A pair made of an interstitial hydrogen atom and a carbon-for-silicon substitution in quartz (SiO2) (space group P3221) (charge 0, spin 1/2, about C1 symmetry, nucleus: O with 1 C at 1.33 Å and 1 Si at 1.60 Å, 1.33 Å from the atom with the most spin) was studied in r2SCAN on HSE06 geometries (remark: this charge is never the stable one; in a test radical the isotropic part was over 25% off the all-electron value), where its isotropic hyperfine interaction with the oxygen-17 nucleus equals -67.1 MHz and its anisotropic part b of the ¹⁷O hyperfine interaction (A∥ = a_iso + 2b) equals -15.2 MHz.

Within r2SCAN on HSE06 geometries, an interstitial nickel atom in monoclinic HfO2 (space group P21/c) (charge -1, spin 1/2, about C1 symmetry, nucleus: O with 4 Hf at 2.10 to 2.26 Å and 1 Ni at 2.14 Å, 2.14 Å from the atom with the most spin) (remark: this charge is never the stable one; in a test radical the isotropic part was over 25% off the all-electron value) is found to have an isotropic hyperfine interaction with the oxygen-17 nucleus of -63.3 MHz and an anisotropic part b of the ¹⁷O hyperfine interaction (A∥ = a_iso + 2b) of -10.8 MHz.